r2SCAN run on Cd8S6SeTe (space group R3m) finished: lattice parameter a = 4.236 Å, c-axis lattice parameter = 83.15 Å, ρ = 5.006 g/cc, average distance from each atom to its closest neighbor = 2.573 Å, shortest bond length from Se to its first coordination sphere = 2.629 Å, largest Se–ligand distance in the first coordination shell = 2.632 Å
HSE06+D3 run on Te2As2Se (space group R-3m) finished: lattice parameter a = 3.923 Å, c-axis lattice parameter = 29.22 Å, ρ = 6.191 g/cc, average distance from each atom to its closest neighbor = 2.781 Å
r2SCAN run on ZnHfN2 (space group I-42d), (001)-plane biaxial strain: +2.4% finished: lattice parameter a = 4.814 Å, c-axis lattice parameter = 9.434 Å, ρ = 8.260 g/cc, average distance from each atom to its closest neighbor = 2.063 Å, shortest bond length from Hf to its first coordination sphere = 2.055 Å, largest Hf–ligand distance in the first coordination shell = 2.055 Å
r2SCAN run on V3Cr (space group P4/mmm) finished: lattice parameter a = 2.928 Å, c-axis lattice parameter = 5.925 Å, ρ = 6.697 g/cc, average distance from each atom to its closest neighbor = 2.529 Å